Computed values

orthorhombic YPdAl, (001)-oriented surface, 15.3 Å film | HSE03 | calculated band gap 0.00 eV
Ba2 H6 Os1 (No. 225), neutral Ba vacancy, 36-atom cell | PBEsol | net spin moment of the cell 2.001 μB | largest spin moment on one atom 0.440 μB
Cu1 Ga2 La1 Mg1 (No. 119) | PET-OMAD-S (machine-learned potential) (remark: without LO-TO splitting) | highest zone-center phonon 267 cm-1
In2Te (C2/m), (110) surface, 8.2 Å film | mBEEF | ionization potential 4.67 eV
Fe2 O3 (No. 167) | PBEsol (remark: doubtful: the run may have ended in a false, metastable or unconverged electronic or spin state) | density of states within about 0.4 eV of the Fermi level 0.770 states/eV per atom | spin polarisation near the Fermi level -76.38 % | largest spin moment on one atom 0.864 μB [experiment: ordered moment 4.9 μB (hematite, for Fe, bulk)]
Sc3Bi2Se (C2/m) | HSE06 | density of states within about 0.4 eV of the Fermi level 0.354 states/eV per atom
Au5 Ga2 Zn2, (001)-cut slab, about 10 Å thick (on the ordered crystal's own axes), with Pt for the outermost Au | PBEsol | mean distance to the nearest neighbour 2.544 Å | height between the outermost atoms 8.602 Å | distance from a replaced site to the nearest atom of the rest of the film 2.438 Å
TiTaRuAl5 (P4/mmm) | PBEsol+DMFT | largest lasting moment of a d shell in the paramagnet 0.179 μB | largest instantaneous moment of a d shell 1.619 μB | mass enhancement of the quasiparticles 1.117
Si6 V1 W2 (No. 21), (001)-oriented surface, 6.4 Å film | r2SCAN | work function 4.30 eV
Al1 Cr1 In2 O6 (No. 146), Hg replacing Al, 1 in 4 | HISS (remark: doubtful: the run may have ended in a false, metastable or unconverged electronic or spin state) | calculated widest gap near the Fermi level 3.117 eV | calculated gap between filled and empty levels 0.000 eV
Ag5 Pt3 Ta1 (No. 44) | PBEsol | density of states within about 0.4 eV of the Fermi level 0.478 states/eV per atom
Al6 Cu3 Ru1 (No. 156), neutral Al vacancy (site 3 of 6), 30-atom cell, from the pure elements | PET-OMAD-S (machine-learned potential) | formation energy 2.48 eV
Mg4Te3SO16 (P-43m) | PBEsol | electron effective mass 0.77 m_e
Co2 Mn1 Ta1 (No. 225), (110)-oriented surface, 8.3 Å film | HSE06 (remark: doubtful: it includes the strain energy of another functional's geometry) | surface energy 2.54 J/m2
Hf1 S2 Sn1 (No. 166) | SG4 | density of states within about 0.4 eV of the Fermi level 0.433 states/eV per atom
Fe7Co2 (P-3m1), (10-10) surface, 13.7 Å film | r2SCAN | magnetic moment 2.55 μB/atom